| compound | symmetry | case | theory | lowest Γ-point phonon frequency excluding acoustic modes (imaginary reported as negative) [cm^-1] |
|---|---|---|---|---|
| HfMn3P2 | I4mm, tetragonal | cell parameters taken from HfTi3P2 | r2SCAN meta-GGA | 106.4 |